First-principles data

TiTe4 [P4/mcc], (001) surface, ending in half a plane of Te over Ti by r2SCAN+rVV10 -> outward relaxation of surface Te atoms relative to the slab center 0.26 Å